DFT results

## Rh growth on Rh(111) by thermal ALD with dicarbonyl(ethylcyclopentadienyl)rhodium followed by NH3 and then H2, doses: 10 Pa for 2 s then 100 Pa for 10 s then 100 Pa for 10 s, with 5 s purges
a mean-field microkinetic model on RPBE//rev-vdW-DF2 (worse than guessing on published processes) results
remark: this model missed its lab check; the model has no sink for the precursor's carbon, so any that stays limits growth; unlimited, CVD-like growth from an endless supply of gas, with solid C favoured
net Rh gain per ALD cycle at a substrate temperature of 300 °C: 1600 atoms/nm²
net Rh gain per ALD cycle at a substrate temperature of 400 °C: 1200 atoms/nm²

## β-Si3N4 in P63/m, Si_i center, charge -3, spin 1/2, about C3h symmetry, nucleus: N with 3 Si at 1.74 to 1.76 Å, 3.77 Å from the atom with the most spin, mean of 6 alike
HSE06 results
smallest-magnitude principal value of the ¹⁴N hyperfine tensor: -0.18 MHz
intermediate-magnitude principal value of the ¹⁴N hyperfine tensor: -0.22 MHz
¹⁴N HFC tensor principal value of greatest magnitude: 0.55 MHz
core-polarization contribution to the ¹⁴N isotropic hyperfine coupling constant: -0.17 MHz

## H-terminated Si(100)-(2×1) (one H per dimer atom) vs. a-SiO2 (4.1 OH/nm²), initial uptake of BCl3 with no inhibitor, precursor pressure of 10 Pa
transition-state theory on ωB97M-V//r2SCAN+rVV10 (no better than guessing on published processes) results
remark: r2SCAN+rVV10 missed its lab check on sticking probabilities; first steps on ideal surfaces, not a film's selectivity; one patch of a glass that a learned potential made; the limits are for a further step that takes 1 s or no time; the slab has a lower form; this approach missed its lab check on selectivity
decadic logarithm of the rate of uptake on H-terminated Si normalised to that on SiO2 (lower bound, 400 °C): -16.1
decadic logarithm of the rate of uptake on H-terminated Si normalised to that on SiO2 (lower bound, 500 °C): -14.1
decadic logarithm of the rate of uptake on H-terminated Si normalised to that on SiO2 (lower bound, 600 °C): -13.6
upper bound on log10 of the ratio of the uptake rate on H-terminated Si to that on SiO2 at 400 °C: -6.1
upper bound on log10 of the ratio of the uptake rate on H-terminated Si to that on SiO2 at 500 °C: -5.3
upper bound on log10 of the ratio of the uptake rate on H-terminated Si to that on SiO2 at 600 °C: -4.6

## amorphous SiO2 film surface with an areal OH density of 4.1/nm², (cyclopentadienyl)tris(dimethylamido)hafnium adsorbed on a full inhibitor layer of methanesulfonic acid (bound by MeSO3H + OH* → CH3SO3* + H2O; 3.4 per nm²), less one molecule per cell,, slab cell with a surface area of 1.45 nm²
ωB97M-V//r2SCAN+rVV10 results
remark: not checked against measurements; one patch of a glass that a learned potential made; the slab has a lower form
molecular E_ads, negative for exothermic adsorption: -0.81 eV

## near-interface V_N in a pseudomorphic Al0.25Ga0.75N/GaN(0001) heterostructure, 6.1 Å into the Al0.25Ga0.75N from interface 1, the Ga-face (0001) of GaN against Al0.25Ga0.75N, site bonded to 1 Al + 3 Ga
HISS results
remark: one site in one model; the same calculation in HSE06 missed its lab check
effective electron correlation energy, U_eff, of the defect in charge state +2: -0.05 eV
effective electron correlation energy, U_eff, of the defect in charge state +1: 2.75 eV
effective electron correlation energy, U_eff, of the defect in charge state 0: 0.18 eV

## amorphous Ga-Zn mixed oxide with a molar Ga-to-Zn ratio of 1:1, O atom (bonded to 2 Ga and 1 Zn; 2.94 Å from the defect) at an O vacancy holding one H (charge +1; as H on metal; the missing O was bonded to 3 Ga; nearest metals Ga at 1.7 Å, Ga at 2.0 Å, Ga at 2.7 Å, Zn at 3.2 Å and Zn at 3.2 Å)
r2SCAN results
remark: such values missed their lab check; a learned potential made the glass
C_Q(¹⁷O): 5.46 MHz
EFG asymmetry parameter η: 0.29

## single molybdenum adatom on W(110) whose surface layer is a quarter Cu
RPBE results
remark: not checked against measurements; the added element's arrangement is assumed
hopping barrier along the easiest diffusion direction: 1.106 eV
exchange diffusion barrier with a surface atom: 0.980 eV

## interstitial hydrogen in amorphous indium gallium zinc oxide (In:Ga:Zn = 2:1:1), mean over 4 sites with 1 In around the site, Fermi level at the conduction band minimum, against ½H2
HSE06 results
remark: a learned potential made the glass; not checked against measurements
DFE in charge state -1 (hydride only in charge state -1): 1.25 eV

## gaseous WO2Cl2, 10 Pa in a N2 background of 100 Pa
unimolecular rate theory on PBE0-D3(BJ) results
remark: the same calculation in ωB97M-V missed its lab check on main-group rates
log10 of the upper-bound overall first-order rate of one-step unimolecular decomposition in s⁻¹ at 100 °C: -45.1
log10 of the upper-bound overall first-order rate of one-step unimolecular decomposition in s⁻¹ at 200 °C: -32.3
log10 of the upper-bound overall first-order rate of one-step unimolecular decomposition in s⁻¹ at 300 °C: -24.1
log10 of the upper-bound overall first-order rate of one-step unimolecular decomposition in s⁻¹ at 400 °C: -18.4

## scission of surface-bound Mo(C6H6)(CO)3 into surface-bound Mo(C6H6)(CO)2 and CO on Mo(110)
r2SCAN+rVV10//rev-vdW-DF2 results
remark: this method puts whole depositions too far uphill
reaction energy at infinite separation of the adsorbed species: -0.34 eV

## wurtzite AlN co-doped with Ca (16.7% of cation sites) and Si (16.7% of cation sites), (0001) film, biaxial strain ε = 0%, one Al32Ca8Si8N48 quasirandom cell, no domain walls
PBEsol results
remark: not checked against measurements
e33: 1.19 C/m2
e31: -0.60 C/m2
e15: -0.38 C/m2
effective e31 of a clamped film: -1.04 C/m2

## SiF2I(ads) → SiF2(ads) + I(ads) on hexagonal MoSi2(10-11) (Si termination)
optB88-vdW//rev-vdW-DF2 results
remark: not checked against measurements; the surface itself rearranges
reaction energy at infinite separation of the adsorbed species: -0.61 eV

## amorphous Ga-Zn oxide (Ga:Zn = 1:5), O atom (neighbours Ga at 1.87 Å (which has 3 O), Zn at 2.04 Å (4 O), Zn at 2.04 Å (4 O), Zn at 2.14 Å (4 O); 3.43 Å from the defect) at an O vacancy (charge +1; the missing O was bonded to 1 Ga and 3 Zn; nearest metals Ga at 1.7 Å, Zn at 1.8 Å, Zn at 2.8 Å, Zn at 2.8 Å and Zn at 3.1 Å)
r2SCAN results
remark: not checked against measurements; a learned potential made the glass; this form is never the stable one in HSE06
¹⁷O Fermi contact term: -36.2 MHz
principal ¹⁷O HFCC (smallest in magnitude): -25.9 MHz
intermediate-magnitude principal component of the oxygen-17 hyperfine interaction: -26.0 MHz
largest-magnitude principal value of the ¹⁷O hyperfine tensor: -56.7 MHz

## the gas-phase insertion TiBr4 + SiCl2 → Ti(SiBrCl2)Br3
PW6B95-D3(BJ)//ωB97X-D3(BJ) results
remark: the same calculation in ωB97M-V missed its lab check on transition metals' reaction enthalpies
heat of reaction ΔH at 298 K: -75.6 kJ/mol

## gaseous WCl5(NCMe)⁺, cation of: (acetonitrile)pentachlorotungsten
ωB97M-V//ωB97X-D3(BJ) results
spin multiplicity of the ground state: 1

## cubic LiAl in Fd-3m, C_i center
RPBE + defect scattering theory results
remark: not checked against measurements
Δρ_0/c in the dilute limit: 112 μΩ cm per at.%

## otherwise hydrogen-covered (0001) face of 4H-SiC with bilayer steps, reaction SiH2(g) → SiH2* (addition to dangling bonds; the Si atom bridges the two sites) at two neighbouring atoms of a step's edge (bare C and bare C), lateral cell area of 2.62 nm²
r2SCAN+rVV10 results
remark: this method missed its lab check on barriers; a lower path may exist; a spin crossing wasn't calculated
energy barrier measured from the adsorbed state: 0.06 eV
reverse reaction barrier: 0.44 eV

## the aqueous oxidation of the Si-Si bond of Si(SiH3)F2-SiH3 (a cluster model of silicon) by H2O2, 3 further explicit waters, etchant at 1 mol/L, multistep oxidation
DLPNO-CCSD(T)/CBS//B3LYP-D4 plus ωB97M-V/SMD solvation results
remark: this method missed its lab check; the change with temperature is unreliable
common logarithm of the transition-state theory (TST) rate per bond per second in 1 molar etchant at 80 °C: 0.8

## amorphous InGaZnO4 (cooled at 3 K/ps), In atom (with a share of the trapped electrons; neighbours O at 2.15, 2.17, 2.17, 2.21 and 2.38 Å; nearest metal Ga at 2.53 Å; 4.04 Å from the defect) at interstitial H (charge -1; as a hydroxyl; nearest metals Ga at 2.4 Å, Ga at 2.4 Å, Zn at 2.5 Å, In at 3.1 Å and In at 3.2 Å)
r2SCAN results
remark: such values missed their lab check, which had only other elements; a learned potential made the glass; metals trap two of the electrons, and in HSE06 such forms are almost never as stable as charge +1; includes a lasting rearrangement of the glass; the sign means little, as η is near 1
¹¹⁵In quadrupolar coupling constant C_Q: 285 MHz
EFG asymmetry parameter η: 0.99

## Ru_n (n = 3) on bare rutile-phase TiO2(110), no reaction with the surface
rev-vdW-DF2 results
remark: the same calculation in r2SCAN+rVV10 missed its lab check; depends on the slab's thickness
energy of the heaped or upright form less the flat-lying form: 0.57 eV

## the reaction cyclo[C(CH2CH3)(SiH3)CHCHCHCH]* → cyclo[C(CH2CH3)(SiH2)CHCHCHCH]* + H* on Ni/Si-terminated NiSi(010) (axes b < a < c)
rev-vdW-DF2 results
remark: this method missed its lab check
activation energy (E_a) relative to the adsorbed reactant state: 0.07 eV
E_TS relative to the gas-phase reactant: -2.65 eV

## gas-phase dissociative ionization e⁻ + PH(OMe) → PH + OCH3⁺ (rearranged) + 2 e⁻
B2GP-PLYP-D3(BJ)//ωB97X-D3(BJ) results
remark: not checked against measurements
thermodynamic threshold (T = 0 K): 10.49 eV

## amorphous Ga2O3, O atom (bonded to 3 Ga; 2.87 Å from the defect) at an O vacancy (charge 0; the missing O was bonded to 3 Ga; nearest metals Ga at 1.5 Å, Ga at 1.7 Å, Ga at 2.2 Å, Ga at 3.3 Å and Ga at 3.5 Å)
LAK on r2SCAN geometries results
remark: such values missed their lab check; a learned potential made the glass
C_Q(¹⁷O): 4.71 MHz

## H loss from cyclo[CH2CH2CH2CH2CH2]* to the surface, giving cyclo[CH2CH2CH2CH2CH]* + H*, on N/Ti-terminated TiN(100)
r2SCAN+rVV10//rev-vdW-DF2 results
remark: the same calculation in rev-vdW-DF2 missed its lab check
activation energy (E_a) relative to the adsorbed reactant state: 1.34 eV
E_TS relative to the gas-phase reactant: 0.80 eV